{"compound": "monoclinic hafnium oxide", "space_group": "#14", "system": "complex of a W substitutional on Hf and a Sr substitutional on Hf, charge 0, atom: W with 7 O at 1.83 to 2.25 Å, part of the defect", "method": "HSE06 ΔSCF on r2SCAN geometries", "remark": "such values missed their lab check, which had only other elements", "W 4f BE shift referenced to the tungsten-on-hafnium defect with charge +2 [eV]": -0.59}
{"compound": "W(001)/orthorhombic Hf₀.₅Zr₀.₅O₂/W(001) stack with 6.0 extra O atoms per nm²", "system": "W atom (bonded to 2 O at 2.07 to 2.20 Å and 6 W at 2.52 to 3.19 Å; 2.1 Å from the defect's centre; in the electrode's outer plane that the polarization points away from) at an O vacancy (1.4 Å outside the electrode's outer plane that the polarization points away from) in a stack", "method": "LAK ΔSCF on r2SCAN geometries", "remark": "atoms' shifts narrowly missed their lab check; one small model of the interface; the stack has a lower, rebuilt form; atoms move off their sites; the defect has rebonded away from its first site", "change in the same atom's W 4f binding energy on introducing the defect [eV]": -0.13}